Compound & Space group & Theory & Electronic DOS at the Fermi energy [per eV per atom] \\
\hline
Zr6C5O & C2/m & DFT-r2SCAN & 0.21 \\
CaAsI & P2_1/m & r2SCAN+rVV10 & 0.065 \\
Y-Pt-Au compound YPt2Au & I-4m2 & DFT-r2SCAN & 0.24 \\
Sc-Zr compound ScZr3 & Pmm2 & DFT-r2SCAN & 0.71 \\
Rh2SiSb & P2_1/m & DFT-r2SCAN & 0.17 \\
MgZrSb (magnesium zirconium antimonide) & I4/mmm & DFT-r2SCAN & 0.47 \\
Ti2GaSi (titanium gallium silicide) & P2_1/m & DFT-r2SCAN & 0.50 \\
Sm2Pt3Ge5 (samarium platinum germanide) & Ibam & DFT-r2SCAN & 0.25 \\
Ba2PdCuSb2 & P-6m2 & r2SCAN+rVV10 & 0.24 \\
TaAlB (tantalum aluminum boride) & Cmcm & DFT-r2SCAN & 0.32 \\
Ta14AuS2 (tantalum gold sulfide) & R-3 & DFT-r2SCAN & 0.68 \\
Sc-In-Al compound Sc2InAl2 & P4/mbm & DFT-r2SCAN & 0.31 \\
Mg-Pd-Pt compound Mg6Pd2Pt & P-3m1 & DFT-r2SCAN & 0.34 \\
Ba3Bi2RuO9 & P-3c1 & DFT-r2SCAN & 0.13 \\
Ti3NbS8 (titanium niobium sulfide) & R-3m & r2SCAN+rVV10 & 0.38 \\
La8P3Te3S & R-3m & r2SCAN+rVV10 & 0.48 \\
Sc-Ni-Ru compound Sc4NiRu2 & R-3m & DFT-r2SCAN & 0.42 \\
La2CoSi3 (lanthanum cobalt silicide) & P6/mmm & DFT-r2SCAN & 0.51 \\
Sr5YTe6 (strontium yttrium telluride) & C2/m & r2SCAN+rVV10 & 0.25 \\
Hf-Co-Pt compound Hf6Co2Pt & Immm & DFT-r2SCAN & 0.63 \\
Mg-In compound Mg9In4 & I4/m & DFT-r2SCAN & 0.37 \\
Ruddlesden–Popper Ir2Sr3O7 & I4/mmm & DFT-r2SCAN & 0.35 \\
Fr2AgBr4 (francium silver bromide) & I4/mmm & r2SCAN+rVV10 & 0.45 \\
Ca-Ag-In compound Ca2Ag3In5 & Cmc2_1 & DFT-r2SCAN & 0.36 \\